Calculated properties

| Crystal | Case | Method | Remark | Result |
|---|---|---|---|---|
| wz-GaN:Li,Ta with 8.33% Li and 8.33% Ta as percentages of all cation sites | cell and ions relaxed to zero stress, single Ga40Li4Ta4N48 SQS cell | DFT (r2SCAN) | not checked against measurements | lattice constant a 3.225 Å; lattice constant c 5.182 Å |
| zinc blende AlN with Dy on 33.3% of the cation sites | stress-free, one quasi-random Al32Dy16N48 cell | DFT (r2SCAN) | not checked against measurements | lattice constant a 4.660 Å |
| planar-constrained hexagonal h-AlN with 4.17% of the cations replaced by Zn and 4.17% by Hf | cell and ions relaxed to zero stress, single Al44Zn2Hf2N48 SQS cell | DFT (PBEsol) | not checked against measurements | lattice constant a 3.325 Å; lattice constant c 4.193 Å |
| rock salt Al0.83Sc0.17N with Gd on 8.33% of the cation sites | stress-free, one quasi-random Al36Sc8Gd4N48 cell | DFT (r2SCAN) | not checked against measurements | lattice constant a 4.240 Å |